Calculated properties

## C1 S3 Y4 (space group I4/mmm)
r²SCAN results
compression modulus: 101 GPa

## Y5S6 (space group C2/m)
r²SCAN results
compression modulus: 78 GPa

## Au2 Sc1 (space group I4/mmm)
r2SCAN+rVV10 results
compression modulus: 140 GPa

## Ag1 S8 Sc5 (space group C2/m)
r²SCAN results
compression modulus: 70 GPa

## O4 Pd1 Sb1 (space group Cmmm)
r²SCAN results
compression modulus: 201 GPa

## Ag2In2SeS3 (space group C2)
r2SCAN+rVV10 results
compression modulus: 58 GPa

## B2 Li2 Rh3 (space group Pbam)
r²SCAN results
compression modulus: 172 GPa

## Ba3 Hg8 Sn3 (space group Immm)
r²SCAN results
compression modulus: 41 GPa

## Li16 Mn7 O48 Te8 V1 (space group R3)
r2SCAN+U results
compression modulus: 156 GPa

## Ni(C2H3N)2Br2·4H2O (space group P21/c)
r2SCAN+rVV10 results
compression modulus: 17 GPa

## Ag2 In3 Rb1 (space group Cmcm)
r²SCAN results
compression modulus: 41 GPa

## Sr2GaSe4 (space group P21/c)
r2SCAN+rVV10 results
compression modulus: 39 GPa